First-principles data

compound & case & functional & remark & log10 of the forward rate coefficient in s⁻¹ at 200 °C & log10 of the forward rate coefficient in s⁻¹ at 300 °C & log10 of the forward rate coefficient in s⁻¹ at 400 °C \\
\hline
reaction Ru(PhEt)(chd)* → Ru(cyclo[CH2CHCHCHCHCH])(PhEt)* + H* on Ru(10-15) precovered with 5.9 NH per nm² & 1.69 nm² cell, PhEt: ethylbenzene, chd: 1,3-cyclohexadiene & harmonic transition-state theory on r2SCAN+rVV10//rev-vdW-DF2 & the same calculation in rev-vdW-DF2 missed its lab check on clean surfaces' barriers; a bond is so stretched that an adsorbate may be little more than its pieces; the layer rearranges into a higher form than its reference, and a lower one may exist; an adsorbate's ring lies on the surface, and has nearly left its metal; it may split as it lands; the barrier may be far too high, as the path may not begin at the reactant's lowest pose; the search may have missed a lower arrangement of the layer; the barrier may be too low, as DFT didn't follow the whole path; may be too fast, as any rise to the separated fragments isn't counted & 7.0 & 8.1 & 8.8 \\